1. gas-phase reaction HfCl3(StBu) → HfCl3 + StBu: a collision-limit estimate on ωB97M(2)//PBE0-D3(BJ) (remark: not checked against measurements) upper-bound log10 k(p→∞) at 200 °C, with k in s⁻¹ -23.1, upper-bound log10 k(p→∞) at 300 °C, with k in s⁻¹ -15.7, upper-bound log10 k(p→∞) at 400 °C, with k in s⁻¹ -10.5
2. gas-phase reaction GeMe3(CF3) → GeMe2(CF3) + Me: a collision-limit estimate on r²SCAN-D4//PBE0-D3(BJ) (remark: not checked against measurements) upper-bound log10 k(p→∞) at 200 °C, with k in s⁻¹ -15.8, upper-bound log10 k(p→∞) at 300 °C, with k in s⁻¹ -9.8, upper-bound log10 k(p→∞) at 400 °C, with k in s⁻¹ -5.5